Computed values

## SrCuSb (P63/mmc)
LAK results
remark: doubtful
electronic density of states near the Fermi level (within about 0.4 eV): 0.084 states/eV per atom

## Ti3PtSi4 (#6)
PBE results
electronic density of states near the Fermi level (within about 0.4 eV): 0.596 states/eV per atom

## Mo2CuAl5 (#123), neutral B in an interstitial position, 32-atom cell
LAK results
electronic density of states near the Fermi level (within about 0.4 eV): 0.147 states/eV per atom

## YB6 (#221), C substitutional on B, 16.7% C
r2SCAN results
electronic density of states near the Fermi level (within about 0.4 eV): 0.227 states/eV per atom

## TiBiRu2O6 (#146)
PBE results
remark: doubtful
electronic density of states near the Fermi level (within about 0.4 eV): 0.420 states/eV per atom
spin polarization P close to the Fermi level: -46.41 %

## pyrite-type NiS2, Se substitutional on S, 6.25% Se
optB88-vdW results
electronic density of states near the Fermi level (within about 0.4 eV): 0.742 states/eV per atom

## Co2Ni3Al5 (#65), neutral Al antisite on the Ni site (site 1 of 2), 40-atom cell
PBEsol results
electronic density of states near the Fermi level (within about 0.4 eV): 0.469 states/eV per atom

## AgCuSn (#139), Au substitutional on Cu, 25% Au
revTPSS results
electronic density of states near the Fermi level (within about 0.4 eV): 0.330 states/eV per atom

## FeCoNi (#156), Zn substitutional on Co, 25% Zn
PBEsol results
electronic density of states near the Fermi level (within about 0.4 eV): 1.177 states/eV per atom
spin polarization P close to the Fermi level: -47.94 %
total magnetic moment per cell: 16.49 Bohr magnetons
highest spin moment of any atom: 2.354 Bohr magnetons

## NbMoC2 (#164)
rev-vdW-DF2 results
electronic density of states near the Fermi level (within about 0.4 eV): 0.617 states/eV per atom

## Mo2PAs3 (#8), Sn substitutional on P, 1 in 6
r2SCAN results
electronic density of states near the Fermi level (within about 0.4 eV): 0.325 states/eV per atom

## LaRh3B2 (#191)
SCAN results
electronic density of states near the Fermi level (within about 0.4 eV): 0.401 states/eV per atom

## CuZnS2 (#156), under +2% of biaxial strain in the (0001) plane
r2SCAN results
electronic density of states near the Fermi level (within about 0.4 eV): 0.506 states/eV per atom

## LaNi2P2 (I4/mmm)
r2SCAN results
electronic density of states near the Fermi level (within about 0.4 eV): 0.446 states/eV per atom

## ScNbSi4 (#139)
PBEsol results
electronic density of states near the Fermi level (within about 0.4 eV): 0.530 states/eV per atom

## Mn2IrGe (#216)
PBEsol results
electronic density of states near the Fermi level (within about 0.4 eV): 0.708 states/eV per atom
spin polarization P close to the Fermi level: 79.63 %
highest spin moment of any atom: 2.879 Bohr magnetons